Computed values

According to r²SCAN+rVV10, the (010) surface of NiSiSe in Pca21 (11.4 Å film) has an E_surf of 0.85 J/m².